DFT results

Calculations on VPO5 (P42/mbc) with WC yield an electron effective mass m* of 2.57 mₑ. With DFT-PBEsol, we obtain for cubic perovskite sodium niobate (pressure: 8 GPa) (remark: doubtful) an electron effective mass m* of 0.38 mₑ. Calculations on C10H10Br2N2 (P-1, #2) (pressure: 4 GPa) with EV93 yield an electron effective mass m* of 2.11 mₑ. With DFT-PBEsol, we obtain for scheelite-type calcium molybdate (I41/a, #88) an electron effective mass m* of 2.67 mₑ. Calculations on In2 O6 Pb1 Sn1 (R-3, #148) (pressure: 3 GPa) with TM yield an electron effective mass m* of 0.29 mₑ. With MS1, we obtain for Al1 As5 B2 Ga2 (P1, #1) an electron effective mass m* of 0.33 mₑ. With HSE06+D3, we obtain for C7H5NO5 (P-1, #2) (-0.8% equibiaxial strain in (100)) (remark: doubtful) an electron effective mass m* of 2.99 mₑ. Calculations on Al4 Sb2 Se1 Sn1 (I-42m, #121) (at the lattice parameters of Ga4SnSb2Se) with SCAN (remark: doubtful) yield an electron effective mass m* of 0.19 mₑ. With DFT-r2SCAN, we obtain for zinc aluminate spinel (+1% uniaxial deformation along [110], cell otherwise fixed) an electron effective mass m* of 0.37 mₑ. Calculations on Be1 Hg2 Pb1 Te4 (R3m, #160) with DFT-r2SCAN yield an electron effective mass m* of 0.41 mₑ. Calculations on Bi6TeO12 (R-3) with DFT (LDA) yield an electron effective mass m* of 0.94 mₑ. Calculations on ordered Cd0.5Hg0.5S0.5Se0.25Te0.25 (Amm2, #38) with mBJ yield an electron effective mass m* of 0.12 mₑ.